At the PBE0-D3(BJ)/SMD//B3LYP-D4 with no outer waters level, the aqueous conversion of [Ti(C6H13NO3)(OH)2] (distorted octahedral, singlet, ligand bound by 2 alcohol O, 1 alcohol OH and 1 amine N, protonated at coordinated alcohol O) to [Ti(C6H12NO3)(OH)(H2O)] (octahedral, singlet, ligand bound by 3 alcohol O and 1 amine N) (balanced by liquid water; ligand, in any protonation state: triethanolamine) (remark: not checked against measurements) shows a ΔG⦵ at 25 °C of 1.9 kJ mol⁻¹.
According to r²SCAN-D4/SMD//B3LYP-D4 with no outer waters, the aqueous conversion of [Pb(C3H2O4)(OH)(H2O)2]⁻ (distorted seesaw, singlet, ligand bound by 1 carboxyl O) to [Pb(C3H2O4)(OH)]⁻ (trigonal pyramidal, singlet, ligand bound by 2 carboxyl O) (balanced by liquid water; ligand, in any protonation state: malonate) (remark: not checked against measurements) has a ΔG⦵ at 25 °C of -21.2 kJ mol⁻¹.
According to PBE0-D3(BJ)/SMD//B3LYP-D4 with no outer waters, the aqueous conversion of [Ti(C4H3O5)(OH)3]²⁻ (distorted octahedral, singlet, ligand bound by 1 alcohol O and 2 carboxyl O) to [Ti(C4H3O5)(OH)3(H2O)]²⁻ (octahedral, singlet, ligand bound by 1 alcohol O and 1 carboxyl O) (balanced by liquid water; ligand, in any protonation state: L-malate) (remark: not checked against measurements) has a ΔG⦵ at 25 °C of 16.7 kJ mol⁻¹.
At the r²SCAN-D4/SMD//B3LYP-D4 with no outer waters level, the aqueous conversion of [TeO(C2H5NO2)(OH)2] (seesaw, singlet, ligand bound by 1 carboxyl O, protonated at amine N) to [Te(C2H5NO2)(OH)4] (square pyramidal, singlet, ligand bound by 1 carboxyl O, protonated at amine N) (balanced by liquid water; ligand, in any protonation state: glycinate) (remark: not checked against measurements) shows a ΔG⦵ at 25 °C of 23.4 kJ mol⁻¹.
At the r²SCAN-D4/SMD//B3LYP-D4 with no outer waters level, the aqueous conversion of [Cr(NH3)(H2O)5]²⁺ (octahedral, quintet) to [Cr(NH3)(H2O)4]²⁺ (square pyramidal, quintet) (balanced by liquid water) (remark: not checked against measurements) shows a ΔG⦵ at 25 °C of -1.3 kJ mol⁻¹.
At the ωB97M-V/SMD//B3LYP-D4 with 12 explicit outer waters and a learned potential's vibrations level, the aqueous conversion of [Bi(C6H5O2)(H2O)7]²⁺ (dodecahedral, singlet, ligand bound by 1 phenolic O, protonated at phenolic O) to [Bi(C6H5O2)(H2O)6]²⁺ (pentagonal bipyramidal, singlet, ligand bound by 1 phenolic O, protonated at phenolic O) (balanced by liquid water; ligand, in any protonation state: catecholate) (remark: not checked against measurements; unsure by about 10 kJ/mol) shows a ΔG⦵ at 25 °C of 29.0 kJ mol⁻¹.
At the r²SCAN-D4/SMD//B3LYP-D4 with no outer waters level, the aqueous conversion of [As(H2SiO4)(OH)2]⁻ (trigonal pyramidal, singlet, ligand bound by 1 O, protonated at O ×2) to [AsO(H3SiO4)(OH)]⁻ (trigonal pyramidal, singlet, ligand bound by 1 O, protonated at O ×3) (balanced by liquid water; ligand, in any protonation state: silicate) (remark: not checked against measurements) shows a ΔG⦵ at 25 °C of -5.5 kJ mol⁻¹.
According to PBE0-D3(BJ)/SMD//B3LYP-D4 with no outer waters, the aqueous conversion of [TiO(C2H3O2)2(OH)2]²⁻ (distorted octahedral, singlet, ligand bound by 3 carboxyl O) to [TiO(C2H3O2)2(OH)2]²⁻ (square pyramidal, singlet, ligand bound by 2 carboxyl O) (ligand, in any protonation state: acetate) (remark: not checked against measurements) has a ΔG⦵ at 25 °C of 2.8 kJ mol⁻¹.
At the r²SCAN-D4/SMD//B3LYP-D4 with no outer waters level, the aqueous conversion of [Ga(C7H4O3)(H2O)4]⁺ (octahedral, singlet, ligand bound by 1 carboxyl O and 1 phenolic O) to [Ga(C7H5O3)(OH)(H2O)4]⁺ (octahedral, singlet, ligand bound by 1 carboxyl O, protonated at phenolic O) (balanced by liquid water; ligand, in any protonation state: salicylate) (remark: not checked against measurements) shows a ΔG⦵ at 25 °C of 18.4 kJ mol⁻¹.
At the PBE0-D3(BJ)/SMD//B3LYP-D4 with no outer waters level, the aqueous conversion of [NbO(H3SiO4)2(OH)(H2O)2] (distorted octahedral, singlet, ligand bound by 2 O, protonated at O ×6) to [NbO(H3SiO4)2(OH)(H2O)] (square pyramidal, singlet, ligand bound by 2 O, protonated at O ×6) (balanced by liquid water; ligand, in any protonation state: silicate) (remark: not checked against measurements) shows a ΔG⦵ at 25 °C of 0.7 kJ mol⁻¹.
At the PBE0-D3(BJ)/SMD//B3LYP-D4 with no outer waters level, the aqueous conversion of [Hf(C6H4NO2)(OH)(H2O)5]²⁺ (dodecahedral, singlet, ligand bound by 1 carboxyl O and 1 ring N) to [Hf(C6H4NO2)(OH)(H2O)4]²⁺ (pentagonal bipyramidal, singlet, ligand bound by 1 carboxyl O and 1 ring N) (balanced by liquid water; ligand, in any protonation state: picolinate) (remark: not checked against measurements) shows a ΔG⦵ at 25 °C of -8.4 kJ mol⁻¹.
According to PBE0-D3(BJ)/SMD//B3LYP-D4 with no outer waters, the aqueous conversion of [Ce(C3H2O4)(OH)(H2O)4]⁺ (distorted pentagonal bipyramidal, singlet, ligand bound by 2 carboxyl O) to [CeO(C3H3O4)(H2O)5]⁺ (pentagonal bipyramidal, singlet, ligand bound by 1 carboxyl O, protonated at carboxyl O) (balanced by liquid water; ligand, in any protonation state: malonate) (remark: not checked against measurements) has a ΔG⦵ at 25 °C of 14.6 kJ mol⁻¹.